Simulation summary

formula & symmetry & theory & calculated density [g/cm³] & energy relative to competing phases [meV/atom] & cohesive energy (E_coh) [eV atom⁻¹] \\
\hline
La2YCuO5 & P21/m & r²SCAN & 5.83 & 58 & 6.50 \\